We ran ωB97M(2) with measured sublimation enthalpies and rev-vdW-DF2's formation energy of the solid on the reaction Ni(CH2CHCH2)Cp(g) + 2 SiH3CH3(g) → NiSi2(s) + 5 C2H2(g) + 6 H2(g) (remark: the same calculation in ωB97M-V missed its lab check) and found that its reaction enthalpy at 298 K is 10.84 eV.
We ran ωB97M(2) with measured sublimation enthalpies on the reaction IrCp(CO)2(g) + 5/12 O2(g) → Ir(s) + 5/6 CpH(g) + 17/6 CO(g) (remark: the same calculation in ωB97M-V missed its lab check) and found that its reaction enthalpy at 298 K is 0.42 eV.
We ran ωB97M(2) with measured sublimation enthalpies on the reaction Rh(CH2CHCH2)3(g) + 9/2 N2H4(g) → Rh(s) + 9 HCN(g) + 12 H2(g) (remark: the same calculation in ωB97M-V missed its lab check) and found that its reaction enthalpy at 298 K is 5.89 eV.
We ran CCSD(T) with measured sublimation enthalpies and rev-vdW-DF2's formation energy of the solid on the reaction 2 Ni(acac)2(g) + SiHCl3(g) + 3 H2(g) → Ni2Si(s) + 4 CH3C(O)CHCCH2(g) + 3 HCl(g) + 4 H2O(g) (acac: acetylacetonate) and found that its reaction enthalpy at 298 K is 6.94 eV.
When the reaction 3 MoH2Cp2(g) + SiCl4(g) + 8 H2(g) → Mo3Si(s) + 3 CpH(g) + 15/2 C2H4(g) + 4 HCl(g) is calculated with ωB97M(2) with measured sublimation enthalpies and rev-vdW-DF2's formation energy of the solid (remark: the same calculation in ωB97M-V missed its lab check), the reaction enthalpy at 298 K is 2.43 eV.
When the reaction 2 Co(iPr-dad)2(g) + 9 AlH3(N(CH3)3)(g) → Co2Al9(s) + 9 N(CH3)3(g) + 12 C2H4(g) + 8 HCN(g) + 35/2 H2(g) (iPr-dad: 1,4-diisopropyl-1,4-diazabutadiene) is calculated with ωB97M-V with measured sublimation enthalpies and rev-vdW-DF2's formation energy of the solid (remark: this method missed its lab check), the reaction enthalpy at 298 K is 16.12 eV.
When the reaction Ti(CH3CH(CH3)O)4(g) + 1/2 [AlI3]2(g) + 7/2 H2(g) → TiAl(s) + 4 CH3CH(CH3)OH(g) + 3 HI(g) is calculated with ωB97M(2) with measured sublimation enthalpies and rev-vdW-DF2's formation energy of the solid (remark: the same calculation in ωB97M-V missed its lab check), the reaction enthalpy at 298 K is 6.59 eV.
When the reaction Co(EtCp)2(g) + 3 AlH(CH3)2(g) → CoAl(s) + 2 Al(CH3)3(g) + 7/2 CH2CHCCH(g) + 7/2 H2(g) is calculated with ωB97M-V with measured sublimation enthalpies and rev-vdW-DF2's formation energy of the solid (remark: this method missed its lab check), the reaction enthalpy at 298 K is 6.19 eV.
We ran CCSD(T) with measured sublimation enthalpies on the reaction Mo(N(CH3)2)4(g) + 4 H2(g) → Mo(s) + 2 N2(g) + 8 CH4(g) and found that its reaction enthalpy at 298 K is -7.58 eV.
We ran CCSD(T) with measured sublimation enthalpies on the reaction Ru(Me-amd)2(CO)2(g) + 4 Zn(C2H5)2(g) → Ru(s) + 4 Zn(g) + 10 C2H4(g) + 4 HCN(g) + 2 CO(g) + 7 H2(g) (Me-amd: N,N'-dimethylacetamidinate) and found that its reaction enthalpy at 298 K is 15.53 eV.
When the reaction of gaseous MoCl5 with 13/8 Si2H6(g) to give solid MoSi2, 5/4 SiCl4(g) and 39/8 H2(g) is calculated with ωB97M-V with measured sublimation enthalpies and rev-vdW-DF2's formation energy of the solid (remark: this method missed its lab check), the reaction enthalpy at 298 K is -7.16 eV.
When the gas-to-solid reaction forming one TiSi2(s) from Ti(C6H6)2(g) and 2/3 Si3H8(g), with 2 C6H6(g) and 8/3 H2(g) as by-products is calculated with ωB97M-V with measured sublimation enthalpies and rev-vdW-DF2's formation energy of the solid (remark: this method missed its lab check), the reaction enthalpy at 298 K is -3.03 eV.